First-principles data

The (0 1 3) face of orthorhombic La3 Mg3 Y2 (Immm) (terminated by a half-occupied layer of Mg, with Mg and Y beneath) was studied in r2SCAN meta-GGA, where its azimuthally averaged tensile surface stress equals 1.1 N/m.

Within r2SCAN meta-GGA, the (1 0 0) face of γ-lithium iodate (Li-terminated, with O beneath) is found to have an azimuthally averaged tensile surface stress of -0.7 N/m.